Simulation summary

1. amorphous mixed oxide of indium, gallium and zinc in the atomic proportions 2:3:1, O atom (bonded to 2 Ga and 1 Zn at 1.83 to 1.93 Å), pristine structure from quench run 7: r2SCAN (remark: such values missed their lab check; a learned potential made the glass) ¹⁷O quadrupole coupling constant (C_Q) 4.85 MHz, electric-field-gradient (EFG) asymmetry η 0.35